* tetragonal BaLa2O2 in I4/mmm, no. 139, biaxially strained by +3% in the (110) plane, cell otherwise fixed: optPBE-vdW theoretical band gap 0.00 eV